| Compound | Space group | Case | Functional | Remark | Result |
|---|---|---|---|---|---|
| (010) ordered Mg0.2Zn0.8O surface | Immm, #71 | 4.3 Å film | TASK | - | ionization potential 4.77 eV |
| Ge3PO4F3 | P1, #1 | neutral interstitial fluorine (F(i)), 33-atom cell | WC | - | net spin moment of the cell 1 μB; largest spin moment on one atom 0.468 μB |
| ordered TaVSi2As0.5P1.5 | I4mm, #107 | - | SevenNet-0 (machine-learned potential) | - | transverse speed of sound in a polycrystal 2.338 km/s; elastic Debye temperature 322.3 K |
| RuCo2Cu | I-4m2 | (100) surface, 3.5 Å film | r2SCAN | - | work function 4.62 eV |
| M-type yttrium tantalate | - | substitutional barium impurity at the tantalum site (BaTa), 1 in 4 | AM05 | - | net spin moment of the cell 3.001 μB; largest spin moment on one atom 0.466 μB |
| (110) AlCuNiIr surface | F-43m, #216 | 4.1 Å film | HISS | - | calculated band gap 0.00 eV |
| (010) Ga4IrFeY2 surface | Amm2, #38 | 8.4 Å film | PET-OMat-S (machine-learned potential) | not the ground state | surface energy 1.32 J/m² |
| (100) ZnRh2Ta surface | I4/mmm, #139 | 4.1 Å film | r2SCAN | - | work function 4.68 eV |
| (110) AgPdYMg surface | F-43m, #216 | 21.6 Å film | HSE06 | - | calculated band gap 0.00 eV |
| Ni2TaTiSi4 | Pmm2, #25 | - | RPA@r2SCAN | - | energy of formation -0.31 eV per atom |
| ZrAgZn2 | Fm-3m | (110) surface, 6.8 Å film | HSE06 | - | density of states within about 0.2 eV of the Fermi level 0.452 states/eV per atom |
| VY3O6 | R-3, #148 | substitutional nitrogen impurity at the oxygen site (N(O)) (site 2 of 2), 1 in 24 | PBEsol | - | substitution energy 2.95 eV |
| ZnAu11Ba | P-1, #2 | neutral gold vacancy (VAu) (next to 11 Au, 1 Ba and 1 Zn), 26-atom cell, from the pure elements | PBEsol | - | defect formation energy 0.41 eV |
| MgCdSTe | R3m | (11-20) surface, 10.8 Å film | HISS+SOC | - | calculated smallest direct gap 2.420 eV |
| Y3Au2Zn | - | (110) film, about 13 Å thick, with Cu for the outermost Au | HSE06 | - | calculated band gap 0.00 eV |
| Ru5ZrSc4 | P4/mmm, #123 | - | v2-sregTM | - | density of states within about 0.2 eV of the Fermi level 0.701 states/eV per atom |
| Al3Ir | P6_3/mmc, #194 | substitutional palladium impurity at the iridium site (PdIr), 25% Pd | r2SCAN | - | density of states within about 0.4 eV of the Fermi level 0.220 states/eV per atom |
| (101) AlPd3 surface | I4/mcm, #140 | 6.7 Å film | r2SCAN+SOC | doubtful: it includes the strain energy of another functional's geometry | surface energy 1.54 J/m² |
| (11-20) Ni3Pd surface | R-3m, #166 | 3.9 Å film | PBEsol | - | surface energy 2.30 J/m² |
| Sc3Ru2Ga | P4/mmm | (101) surface, 12.2 Å film | r2SCAN | - | mean distance to the nearest neighbour 2.685 Å; distance between the film's outermost nuclei 10.94 Å; shortest distance between two atoms 2.567 Å |
| (11-20) CuAgCo2 surface | R-3m, #166 | 5.2 Å film | r2SCAN | - | mean distance to the nearest neighbour 2.428 Å; distance between the film's outermost nuclei 4.411 Å; shortest distance between two atoms 2.330 Å |
| Ba5As2 | C2/c, #15 | - | vdW-DF3-opt2 | - | density of states within about 0.4 eV of the Fermi level 0.968 states/eV per atom |
| SnGa4Pd3La2 | P-4m2, #115 | neutral interstitial gallium (Ga(i)), 30-atom cell | HSE06 | - | density of states within about 0.4 eV of the Fermi level 0.356 states/eV per atom |
| (100) Mo5NbTa2 surface | I4/mmm, #139 | 9.0 Å film | PBEsol | - | density of states within about 0.2 eV of the Fermi level 0.804 states/eV per atom |
| (10-10) Sn6CuAu2Ni3 surface | P-3m1, #164 | 10.6 Å film | HSE06 | - | work function 4.43 eV |
| CaCoNiGe2 | I-4m2 | - | PBEsol+DMFT | - | largest lasting moment of a d shell in the paramagnet 0.392 μB; largest instantaneous moment of a d shell 1.429 μB |
| Zr3S2Se4 | C2/m | sheet, 1 layer | r2SCAN+D3(BJ) | - | electron affinity 5.16 eV |
| ScNb2B4 | Immm | (100) surface, 7.8 Å film | HISS | - | calculated band gap 0.00 eV |
| CdRb2FCl3 | Immm, #71 | - | PET-MAD-S 1.6 (machine-learned potential) | - | lowest optical phonon at the zone centre (negative if imaginary) 19.66 cm⁻¹ |
| Pt2PdNi6 | P42/mnm | (100) surface, 3.8 Å film | PBEsol | - | density of states within about 0.2 eV of the Fermi level 1.723 states/eV per atom; spin polarisation near the Fermi level -70.86 %; largest spin moment on one atom 0.956 μB |
| (110) ordered Ga0.2Al0.8N surface | I4/m, #87 | 9.1 Å film | r2SCAN+D4 | - | electron affinity 2.46 eV |
| (110) IrMnTaTi surface | F-43m, #216 | 6.5 Å film | rMS-RPBEl | - | work function 4.36 eV |